DFT results

## YAg<sub>2</sub> (#139)
DFT-PBEsol results
mass density: 8.235 g/cc
mean nearest-neighbor separation: 2.979 Å
lattice constant a: 3.671 Å
unit cell dimension c: 9.118 Å
average distance from the Y site to its 10 nearest neighbors: 3.022 Å
experiment: a = 3.701, c = 9.201 Å (MoSi2 type)